Calculated properties

| Compound | Symmetry | Theory | Mean atomic volume [Å³ per atom] |
|---|---|---|---|
| Sc8AsP5Te2 | Immm | HSEsol | 20 |